Formula, Space group, Theory, Result
Ge₂AsPSe₂, "P1̄, No. 2", vdW-DF3-opt1, ΔH_mix relative to GeAsSe (C2/m) and GePSe (C2/m) 4.374 meV per atom
ordered In₀.₄Al₀.₆As₀.₄Sb₀.₆, "Imm2, No. 44", r²SCAN, hole effective mass (harmonic mean over directions) 0.165 m₀